Calculated properties

KBrCl₂ in P6₃/mmc; PBEsol; stiffness matrix element C11: 11.48 GPa; stiffness matrix element C12: 7.65 GPa; stiffness matrix element C13: 9.78 GPa; stiffness matrix element C33: 23.89 GPa; stiffness matrix element C44: 0.20 GPa
CsRbHgGeSe₄ in I4̄; PBEsol (remark: doubtful: the cell is unstable against strain in DFT); stiffness matrix element C11: 37.30 GPa; stiffness matrix element C12: 29.07 GPa; stiffness matrix element C13: 14.86 GPa; stiffness matrix element C33: 22.20 GPa; stiffness matrix element C44: 7.49 GPa
KLiO in F4̄3m; PBEsol (remark: doubtful: the cell is unstable against strain in DFT); stiffness matrix element C11: 87.15 GPa; stiffness matrix element C12: 21.09 GPa; stiffness matrix element C44: -131.2 GPa
HfPdNiGa in F4̄3m; MACE-MPA-0 (machine-learned potential); stiffness matrix element C11: 148.1 GPa; stiffness matrix element C12: 153.3 GPa; stiffness matrix element C44: 28.32 GPa
Na₂ZnSiTe₄ in I4̄; PET-OMAD-S (machine-learned potential); stiffness matrix element C11: 43.79 GPa; stiffness matrix element C12: 20.77 GPa; stiffness matrix element C13: 20.08 GPa; stiffness matrix element C33: 17.22 GPa; stiffness matrix element C44: 10.02 GPa
NaFeSe2 in I-4m2; MACE-MPA-0 (machine-learned potential) (remark: not the ground state); stiffness matrix element C11: 44.92 GPa; stiffness matrix element C12: 22.72 GPa; stiffness matrix element C13: 28.94 GPa; stiffness matrix element C33: 45.87 GPa; stiffness matrix element C44: -2.60 GPa
LaScGa2 in P4/mmm; PET-MAD-S 1.6 (machine-learned potential); stiffness matrix element C11: 51.95 GPa; stiffness matrix element C12: 68.46 GPa; stiffness matrix element C13: 52.73 GPa; stiffness matrix element C33: 99.51 GPa; stiffness matrix element C44: 35.04 GPa
K₃SbSe₃ in R3m; SevenNet-0 (machine-learned potential); stiffness matrix element C11: 9.86 GPa; stiffness matrix element C12: 4.37 GPa; stiffness matrix element C13: 10.66 GPa; stiffness matrix element C33: 23.27 GPa; stiffness matrix element C44: 4.15 GPa
ZrIr₂As₂ in I4/mmm; MACE-MPA-0 (machine-learned potential) (remark: doubtful: it relaxed to a cell whose proportions differ from the given one's by over 8%); stiffness matrix element C11: 161.6 GPa; stiffness matrix element C12: 134.7 GPa; stiffness matrix element C13: 153.7 GPa; stiffness matrix element C33: 287.3 GPa; stiffness matrix element C44: -62.48 GPa
CaMgIn in P4/nmm; PET-OMat-S (machine-learned potential); stiffness matrix element C11: 37.09 GPa; stiffness matrix element C12: 38.09 GPa; stiffness matrix element C13: 22.47 GPa; stiffness matrix element C33: 55.41 GPa; stiffness matrix element C44: 19.89 GPa
In₃B₂P₄Sb in R3m; PET-OMat-S (machine-learned potential); stiffness matrix element C11: 69.08 GPa; stiffness matrix element C12: 31.78 GPa; stiffness matrix element C13: 43.56 GPa; stiffness matrix element C33: 125.6 GPa; stiffness matrix element C44: -3.33 GPa
ScInW2O8 in P-3m1; MACE-MPA-0 (machine-learned potential); stiffness matrix element C11: 59.52 GPa; stiffness matrix element C12: 45.63 GPa; stiffness matrix element C13: 19.20 GPa; stiffness matrix element C33: 24.34 GPa; stiffness matrix element C44: -4.91 GPa
BaCuSeF in P4/nmm; PBEsol (remark: doubtful: the cell is unstable against strain in DFT); stiffness matrix element C11: 115.8 GPa; stiffness matrix element C12: 31.99 GPa; stiffness matrix element C13: 49.53 GPa; stiffness matrix element C33: 79.60 GPa; stiffness matrix element C44: -44.75 GPa
TaRh₂Al in Fm3̄m; MACE-MPA-0 (machine-learned potential) (remark: doubtful: the cell is unstable against strain in DFT); stiffness matrix element C11: 165.5 GPa; stiffness matrix element C12: 253.7 GPa; stiffness matrix element C44: 64.60 GPa
Au₄In₃ in I4/mmm; PET-OMat-S (machine-learned potential); stiffness matrix element C11: 68.51 GPa; stiffness matrix element C12: 58.72 GPa; stiffness matrix element C13: 47.95 GPa; stiffness matrix element C33: 189.8 GPa; stiffness matrix element C44: -2.25 GPa
RuCuGa₂ in P4/mmm; PET-OMAD-S (machine-learned potential); stiffness matrix element C11: 238.7 GPa; stiffness matrix element C12: 87.06 GPa; stiffness matrix element C13: 143.1 GPa; stiffness matrix element C33: 220.9 GPa; stiffness matrix element C44: 91.63 GPa
TiAlSi in P3₂12; PET-OMat-S (machine-learned potential) (remark: doubtful: the cell is unstable against strain in DFT); stiffness matrix element C11: 190.1 GPa; stiffness matrix element C12: 54.02 GPa; stiffness matrix element C13: 66.84 GPa; stiffness matrix element C33: 269.9 GPa; stiffness matrix element C44: -0.17 GPa
InAlPb₂ in P4/mmm; PET-MAD-S 1.6 (machine-learned potential); stiffness matrix element C11: 41.79 GPa; stiffness matrix element C12: 29.55 GPa; stiffness matrix element C13: 29.51 GPa; stiffness matrix element C33: 39.28 GPa; stiffness matrix element C44: 8.99 GPa
Ca₂Sc₂O₅ in P4/mmm; MACE-MPA-0+D3(BJ) (machine-learned potential) (remark: doubtful: the cell is unstable against strain in DFT); stiffness matrix element C11: 166.2 GPa; stiffness matrix element C12: 199.0 GPa; stiffness matrix element C13: 71.62 GPa; stiffness matrix element C33: 159.4 GPa; stiffness matrix element C44: 29.82 GPa
FeAu₂Sb in I4/mmm; SevenNet-l3i5 (machine-learned potential) (remark: not the ground state; doubtful: it relaxed to a cell whose proportions differ from the given one's by over 8%); stiffness matrix element C11: 84.41 GPa; stiffness matrix element C12: 106.6 GPa; stiffness matrix element C13: 100.7 GPa; stiffness matrix element C33: 144.2 GPa; stiffness matrix element C44: 0.00 GPa
CsNaH₂ in R3m; MACE-MPA-0 (machine-learned potential); stiffness matrix element C11: 24.69 GPa; stiffness matrix element C12: 15.07 GPa; stiffness matrix element C13: 6.12 GPa; stiffness matrix element C33: 37.08 GPa; stiffness matrix element C44: 6.03 GPa
Ti₅Ag₃ in P4̄m2; EAM (force field); stiffness matrix element C11: 199.6 GPa; stiffness matrix element C12: 63.20 GPa; stiffness matrix element C13: 61.87 GPa; stiffness matrix element C33: 194.3 GPa; stiffness matrix element C44: -0.60 GPa
AgCa2GaSe4 in I-42m; PET-OMat-S+D3(BJ) (machine-learned potential); stiffness matrix element C11: 46.36 GPa; stiffness matrix element C12: 41.51 GPa; stiffness matrix element C13: 39.27 GPa; stiffness matrix element C33: 50.83 GPa; stiffness matrix element C44: -2.17 GPa
La4Hg3Ga in R-3m; PET-OMAD-S (machine-learned potential); stiffness matrix element C11: 79.34 GPa; stiffness matrix element C12: 50.53 GPa; stiffness matrix element C13: 40.78 GPa; stiffness matrix element C33: 90.02 GPa; stiffness matrix element C44: 5.33 GPa
Rb2LuGaCl6 in R-3; PBEsol (remark: doubtful: the cell is unstable against strain in DFT); stiffness matrix element C11: 29.38 GPa; stiffness matrix element C12: 23.18 GPa; stiffness matrix element C13: 13.46 GPa; stiffness matrix element C33: 19.71 GPa; stiffness matrix element C44: -8.53 GPa
SrHfF6 in R-3m; SevenNet-0 (machine-learned potential) (remark: doubtful: the cell is unstable against strain in DFT); stiffness matrix element C11: 71.01 GPa; stiffness matrix element C12: 77.29 GPa; stiffness matrix element C13: 33.29 GPa; stiffness matrix element C33: 97.53 GPa; stiffness matrix element C44: 2.63 GPa
SrTiBr₆ in R3̄m; PBEsol; stiffness matrix element C11: 2.87 GPa; stiffness matrix element C12: 1.12 GPa; stiffness matrix element C13: 3.03 GPa; stiffness matrix element C33: 46.67 GPa; stiffness matrix element C44: 2.19 GPa
In₃AlN₃Sb in R3m; PBEsol (remark: doubtful: the cell is unstable against strain in DFT); stiffness matrix element C11: 160.3 GPa; stiffness matrix element C12: 72.39 GPa; stiffness matrix element C13: 34.33 GPa; stiffness matrix element C33: 118.2 GPa; stiffness matrix element C44: -38.78 GPa
Pb₃HgS₂Se₂ in R3m; PBEsol (remark: doubtful: the cell is unstable against strain in DFT); stiffness matrix element C11: 58.04 GPa; stiffness matrix element C12: 76.48 GPa; stiffness matrix element C13: 48.24 GPa; stiffness matrix element C33: 80.88 GPa; stiffness matrix element C44: -18.56 GPa
BaPt₂Cu₂ in I4/mmm; SevenNet-0 (machine-learned potential); stiffness matrix element C11: 133.0 GPa; stiffness matrix element C12: 52.49 GPa; stiffness matrix element C13: 86.29 GPa; stiffness matrix element C33: 112.4 GPa; stiffness matrix element C44: -33.79 GPa
ZrRuPdGa in F4̄3m; PBEsol (remark: doubtful: the cell is unstable against strain in DFT); stiffness matrix element C11: 164.1 GPa; stiffness matrix element C12: 200.9 GPa; stiffness matrix element C44: 68.49 GPa
CaZnO2 in P-4m2; LDA (remark: doubtful: the cell is unstable against strain in DFT); stiffness matrix element C11: 193.4 GPa; stiffness matrix element C12: 223.0 GPa; stiffness matrix element C13: 79.36 GPa; stiffness matrix element C33: 69.99 GPa; stiffness matrix element C44: 16.34 GPa